{"formula": "Nb (niobium)", "sg": "Im-3m", "case": "Ti_Nb-O_i pair, 108-site supercell", "xc": "r2SCAN meta-GGA", "remark": "not checked against measurements", "binding energy (of the most stable configuration found, positive if they attract) [eV]": 0.510}
{"formula": "fluorinated α-Al2O3(0001) with 10.2 F/nm²", "case": "ligand transfer F* + AlH(CH3)2 → H* + AlF(CH3)2, which hands H to a top Al atom (originally bonded to 2 O and 2 F), 1.37 nm² cell", "xc": "HSE06-D3(BJ)//r²SCAN+rVV10", "remark": "not checked against measurements; the starting site has a lower form", "adsorption energy before reaction (negative if bound) [eV]": -1.86, "reaction energy (from the separated reactants to the separated products) [eV]": -0.23, "reaction energy (from the separated reactants to the adsorbed products, before desorption) [eV]": -2.15, "desorption energy of the gaseous product [eV]": 1.92}
{"formula": "non-crystalline In-Ga oxide of metal composition In:Ga = 1:5", "case": "O atom (bonded to 3 Ga at 1.83 to 2.00 Å), defect-free, quenched sample 5", "xc": "HSE06 on r²SCAN geometries", "remark": "such values missed their lab check; a learned potential made the glass", "quadrupole coupling C_Q of ¹⁷O [MHz]": 5.31}
{"formula": "Al(C2H5)2(Cp)* → Al(C2H5)(Cp)* + C2H5* on the Al/Co-terminated CoAl(110) surface", "xc": "RPBE//rev-vdW-DF2", "remark": "an adsorbate's ring lies on the surface, and has nearly left its metal; the program warned about an electronic state", "activation barrier from the adsorbed reactant [eV]": 0.02}
{"formula": "wurtzite GaN doped with 8.33% In on the cation sites", "case": "(0001) film at +3% biaxial strain, one quasi-random Ga44In4N48 cell, uniform polarization reversal through the layered hexagonal structure", "xc": "GGA-PBEsol", "remark": "the same calculation in r2SCAN+rVV10 missed its lab check; real films switch at far lower fields", "intrinsic coercive field from the path's steepest slope (forward) [MV/cm]": 32.6, "intrinsic coercive field from the path's steepest slope (backward) [MV/cm]": 32.5}
{"formula": "CdTe (cadmium telluride)", "sg": "F-43m", "case": "in compression along [111], other stresses relaxed", "xc": "r2SCAN meta-GGA", "remark": "not checked against measurements; approximate; only a few wavevectors were tested", "true stress at the first instability (an elastic one) [GPa]": 9.31, "engineering compressive strain at the first instability [%]": 24.3}
{"formula": "wurtzite ZnO", "sg": "P63mc", "case": "S on O's site, charge +1, spin 1/2, about C1 symmetry, nucleus: O with 4 Zn at 1.94 to 2.00 Å, 3.27 Å from the atom with the most spin, mean of 2 alike", "xc": "DD-PBE0 on HSE06 geometries", "remark": "this charge is never the stable one; not fully relaxed; probably depends on the cell's size; sensitive to the k-mesh", "isotropic ¹⁷O hyperfine coupling a [MHz]": -7.66, "axial ¹⁷O hyperfine coupling b (A∥ = a + 2b) [MHz]": -13.7, "quadrupole coupling eQVzz/h of ¹⁷O [MHz]": -1.06, "net spin on the atom (in its Voronoi cell) [electrons]": 0.080}
{"formula": "(0001) surface of β-Si3N4 bearing 6.0 NH2 and 6.0 NH per square nanometer", "case": "band of the N-H stretch of weakly hydrogen-bonded NH bonded to two Si (mixed with the antisymmetric N-H stretch of weakly hydrogen-bonded NH2 bonded to Hf and Si; one mode per cell) at the reacting site after the step N-H* + Hf(NMe2)4 → N-Hf(NMe2)3* + HNMe2, 1.5 nm² cell", "xc": "r²SCAN+rVV10", "remark": "such values missed their lab check in r2SCAN+rVV10; the product may have lower forms", "harmonic wavenumber [cm-1]": 3520, "harmonic wavenumber with D in place of H [cm-1]": 2573}
{"formula": "gaseous HfCp2(NH2)2", "case": "name: diamidobis(cyclopentadienyl)hafnium", "xc": "G0W0@ωB97X-D3(BJ)//ωB97X-D3(BJ)", "remark": "not checked against measurements", "binding energy of occupied level 7 (counted from the highest, with levels of like energy grouped) [eV]": 12.8, "binding energy of occupied level 8 (counted from the highest, with levels of like energy grouped) [eV]": 13.1, "binding energy of occupied level 9 (counted from the highest, with levels of like energy grouped) [eV]": 13.7, "binding energy of occupied level 10 (counted from the highest, with levels of like energy grouped) [eV]": 14.0, "binding energy of occupied level 11 (counted from the highest, with levels of like energy grouped) [eV]": 15.0, "binding energy of occupied level 12 (counted from the highest, with levels of like energy grouped) [eV]": 17.5}
{"formula": "ZnInGaO4 (indium gallium zinc oxide)", "sg": "R3m", "case": "Pb_In defect, ordered model, charge +1", "xc": "PBEsol (partly with r²SCAN force constants) + T-matrix", "remark": "not checked against measurements; the defect's scattering is probably a little low; a charged defect's resonance can depend on the cell's size; the real, disordered material conducts heat much less well", "lowest resonant phonon-scattering frequency (sharp or broad, from the scattering phase shifts) [THz]": 2.1}
{"formula": "C diffusion along the coincidence interface of Ru(0001) with Ta-terminated WC-type TaN(0001)", "case": "matched at 16:13 surface cells, rotated by 13.9°, TaN strained by 2.2% and 2.2%", "xc": "r2SCAN meta-GGA", "remark": "this method missed its lab check; an idealized interface; metastable, as the host can rebuild around the defect", "segregation energy from its most stable site in bulk Ru (negative if bound) [eV]": -2.35}
{"formula": "aqueous-phase ligand exchange [Mn(C3H2O4)(H2O)4] + C3H2O4²⁻ → [Mn(C3H2O4)2(H2O)2]²⁻ + 2 H2O", "case": "ligand, in any protonation state: malonate", "xc": "r²SCAN-D4/SMD//B3LYP-D4 with no outer waters", "remark": "the same calculation in ωB97M-V/SMD missed its lab check; the method's mean absolute error on like measurements is 10.1 log units", "log10 of the binding constant at 25 °C": 9.5}
{"formula": "near-interface Hf_In in an a-HfO2/a-In2O3 stack", "case": "3.0 Å into the amorphous In2O3 from interface 1, at a site bonded to 6 O", "xc": "r2SCAN meta-GGA", "remark": "one site in one model; the glass itself may hold the carrier; includes a wider rearrangement of the stack; involves a charge at which the stack's own anions bond to each other; not converged with the cell's size", "transition level above valence band of amorphous In2O3 (+3/+1) [eV]": 0.21}
{"formula": "amorphous Ga-Zn oxide (Ga:Zn = 5:1)", "case": "O atom (bonded to 3 Ga; 2.80 Å from the defect) at an O vacancy holding two H (charge +2; as one H on metal and a hydroxyl; the missing O was bonded to 3 Ga; nearest metals Ga at 1.8 Å, Ga at 2.0 Å, Ga at 2.2 Å, Ga at 3.1 Å and Zn at 3.6 Å)", "xc": "HSE06 on r²SCAN geometries", "remark": "such values missed their lab check; a learned potential made the glass", "quadrupole coupling C_Q of ¹⁷O [MHz]": 5.67}
{"formula": "dissociation of adsorbed H2O2 into 2 adsorbed OH on Rh(111) at a Cp precoverage of 1.9 nm⁻²", "case": "1.57 nm² cell", "xc": "RPBE//rev-vdW-DF2", "remark": "not checked against measurements", "reaction energy (each species adsorbed separately) [eV]": -2.43}
{"formula": "breaking of the germanium–silicon bond of Ge(OH)3-SiH3, a cluster mimicking SiGe, by the F⁻ anion with the NH4⁺ cation in water", "case": "3 further explicit waters, etchant at 1 mol/L, its parts already together, associative path", "xc": "ωB97M-V/C-PCM//B3LYP-D4", "remark": "this method missed its lab check; ωB97M-V's barriers for Ge and SiGe are far above those from measured etch rates", "Gibbs energy barrier at 25 °C (largest rise from the reactants or any minimum reached first) [kJ/mol]": 140.7, "log10 of the Eyring rate per bond in s⁻¹ (25 °C, 1 mol/L of preassociated etchant)": -11.9}
{"formula": "ordered Hf0.5Zr0.5O2", "sg": "Pc", "case": "N_O-Ga_Hf complex, polar orthorhombic phase, Hf and Zr in alternate (001) planes, charge +2, on the O site with 2 Hf at 2.12 to 2.24 Å and 2 Zr at 2.15 to 2.26 Å", "xc": "r2SCAN meta-GGA", "Bader charge of O (mean over 2 atoms 2.0 Å from the defect's centre) [e]": -0.91, "Bader charge of O (one atom 2.2 Å from the defect's centre) [e]": -1.35, "Bader charge of O (one atom 2.6 Å from the defect's centre) [e]": -1.34, "Bader charge of O (one atom 2.7 Å from the defect's centre) [e]": -1.31, "Bader charge of O (one atom 2.8 Å from the defect's centre) [e]": -1.32, "Bader charge of Zr (one atom 2.9 Å from the defect's centre) [e]": 2.65}
{"formula": "gas-phase ion-pair formation e⁻ + SbH2(NMe2) → SbH2⁻ + NMe2⁺ (rearranged) + e⁻", "xc": "PBE0-D3(BJ)//ωB97X-D3(BJ)", "remark": "not checked against measurements", "thermochemical threshold energy at 0 K [eV]": 6.52}
{"formula": "non-crystalline In-Zn oxide of metal composition In:Zn = 2:1", "case": "O atom (bonded to 3 In at 2.09 to 2.17 Å), defect-free, quenched sample 3", "xc": "r2SCAN meta-GGA", "remark": "such values missed their lab check; a learned potential made the glass", "quadrupole coupling C_Q of ¹⁷O [MHz]": -4.43, "field-gradient asymmetry η": 0.75}
{"formula": "sp²-bonded amorphous BN", "case": "reaction B-N + HCl → B-Cl + H-N of one molecule with one B-N bond, at one 1.45 Å bond picked for a low transition state, with the attacked B bonded to 3 N, and the leaving N to 3 B at angles of 112° and 115° to the bond, in the product", "xc": "r²SCAN+rVV10", "remark": "the glass is a bond-switching model; the molecule falls apart with next to no barrier; the attacked bond doesn't fully break", "distance from the attacked B to the leaving N [Å]": 1.71, "distance from the attacked B to the molecule's Cl [Å]": 1.92, "distance from the molecule's Cl to the transferred H [Å]": 2.31, "distance from the leaving N to the transferred H [Å]": 1.02}
{"formula": "c-SrTiO3:F (Pm-3m) with F_O on 2.08% of O sites, 1.0×10²¹ cm⁻³", "case": "periodic array of neutral dopants, at the undoped r2SCAN lattice, no spin-orbit coupling", "xc": "LAK on r²SCAN geometries", "remark": "not checked against measurements; forms that distort the whole host were lower", "band velocity relative to the undoped band's (corrected for the array's band folding, at the Fermi surface)": 0.97, "spectral weight kept by the unfolded band (at the Fermi surface) [%]": 98, "share of the band on F (at the Fermi surface) [%]": 0.0, "share of the band on the replaced atom before doping (at the Fermi surface) [%]": 0.0}
{"formula": "α-gallium nitride", "case": "Be_Ga-As_N complex, charge 0, spin 1/2, about Cs symmetry, nucleus: N with 1 Be at 1.73 Å and 3 Ga at 1.94 to 1.98 Å, 3.02 Å from the atom with the most spin", "xc": "DD-PBE0 on HSE06 geometries", "remark": "the sign means little, as η is near 1", "quadrupole coupling eQVzz/h of ¹⁴N [MHz]": -0.85}
{"formula": "gaseous MgH2", "case": "name: magnesium dihydride", "xc": "binary-encounter-Bethe (BEB) theory on G0W0 levels//ωB97X-D3(BJ)", "remark": "this method missed its lab check", "peak total electron-impact ionization cross section [Å²]": 4.45}
{"formula": "ordered In0.25Al0.75P", "sg": "P-43m", "case": "Ni_In defect, an ordered alloy", "xc": "DD-RSH-CAM", "distance from the Ni atom to its nearest neighbour, P (charge 0) [Å]": 2.39, "displacement of the Ni atom from the lattice site (charge 0) [Å]": 0.02, "distance from the Ni atom to its nearest neighbour, P (charge -1) [Å]": 2.40, "displacement of the Ni atom from the lattice site (charge -1) [Å]": 0.09}